DFT results

r2SCAN+rVV10 gives the reaction Te-O + HF → Te-F + H-O of one molecule with one Te-O bond in amorphous TeO2 (at one 1.89 Å bond picked for a low transition state, with the attacked Te bonded to 4 O, and the leaving O to 2 Te at an angle of 107° to the bond, before the molecule comes) (remark: a learned potential made the glass) a Bader charge on Te at the site of attack of 2.33 e and an AIM charge on the departing oxygen atom of -1.14 e.